Simulation summary

When interstitial palladium (Pd_i) diffusion in zinc-blende ZnS (F-43m) (path: the lowest for long-range travel, charge 0) is calculated with r²SCAN (remark: not checked against measurements), the lowest principal component of the activation elastic dipole tensor, transition state minus the orientation average of the ground state (positive if the crystal expands) is 0.9 eV, the ΔP2 (ΔP1 ≤ ΔP2 ≤ ΔP3), principal values of the saddle-point elastic dipole minus the orientation-averaged ground-state dipole, positive = expansive is 2.3 eV and the maximum eigenvalue of the elastic dipole difference P_saddle − ⟨Pgs⟩, with ⟨ ⟩ the average over orientations (positive = expansive) is 3.5 eV. When an O atom (bonded to 1 In and 2 Ga at 1.86 to 2.12 Å) in amorphous InGaZnO_x (In/Ga/Zn molar ratio 2/1/2) (defect-free, melt-quenched sample 6) is calculated with HSE06 on r²SCAN geometries (remark: such values missed their lab check; a learned potential made the glass), the ¹⁷O QCC (C_Q) is 4.48 MHz.